Simulation summary

Formula	Symmetry	Case	Method	Remark	Result
CdZn₂SeTe₂	#119	-	r2SCAN+D4	-	formation energy -0.60 eV/atom
Y₄Sc₃InN₈	#44	substitutional strontium on the yttrium site (site 2 of 4), 1 in 8	B3LYP	doubtful	net spin moment of the cell 0.250 μB; largest spin moment on one atom 0.097 μB
BaMnPtO₆	#149	-	TASK	-	largest spin moment on one atom 2.872 μB
Ga2AlAsSb2	C222	-	HSE06	-	calculated widest gap near the Fermi level 0.964 eV; calculated gap between filled and empty levels 0.964 eV
Pb₂SnSSe₂(100) slab	#44	4.2 Å film	SCAN	-	calculated band gap 1.56 eV
V3WRu2	-	(010) film, about 13 Å thick ({110} on the underlying cubic axes), with Co for the outermost Ru	PBEsol	-	work function 4.71 eV
HfTi3As2P2	P3m1	Se substituting for P (next to 6 Ti), 1 in 8	r2SCAN	-	lattice constant a 3.616 Å; lattice constant c 12.02 Å; mean distance from the doped site to its 6 nearest neighbours 2.567 Å; change in volume per atom 0.868 %
InCu₃O₂(010) slab	#64	11.0 Å film	HSE06	-	electron affinity 4.14 eV
Na₄UO₅	#87	-	r2SCAN	-	volume 13.0 Å³/atom
ordered InAs₀.₅Sb₀.₅	#129	substitutional silicon on the arsenic site, 1 in 8	r2SCAN	-	lattice constant a 5.764 Å; lattice constant c 6.429 Å; mean distance from the doped site to its 5 nearest neighbours 2.799 Å; change in volume per atom -0.246 %
LaNiCuSi₂(100) slab	#129	6.1 Å film	HSE06	-	work function 3.82 eV
BeZnS₂(010) slab	#26	12.5 Å film	PBEsol	-	electron affinity 2.98 eV
AgCuIn₂S₄(100) slab	#121	5.6 Å film	PBEsol	-	electron affinity 4.82 eV
TiIr₂(010) slab	#65	17.7 Å film	r2SCAN	-	work function 5.10 eV
delafossite CuGaO2	R-3m	(10-10) surface, 4.3 Å film	r2SCAN+D4	-	surface energy 2.22 J/m2
ordered Sr₀.₂₅Ca₀.₇₅Se	#74	-	SOGGA	-	hole mass (harmonic mean over directions) 0.373 m_e